DFT results

Crystal  Symmetry  Case  Theory  Remark  Ratio of the ideal strength to the shear modulus
zirconium boride  P6/mmm, #191  AlB₂-type, (101̄0)[0001] shear, other stress components relaxed  r²SCAN  this method missed its lab check  0.187